Calculated properties

At the HSE level, Li2MgZnSb2 (I-42d) shows a calculated direct band gap of 1.53 eV.
According to HSE, NiSbAs (Cc) has a calculated direct band gap of 1.10 eV and a calculated band gap including spin-orbit coupling of 0.77 eV.
According to HSE, Tl2TiS3 (P21/m) has a calculated direct band gap of 1.11 eV.
According to HSE, RaPtO2 (Cmcm) has a calculated direct band gap of 3.29 eV.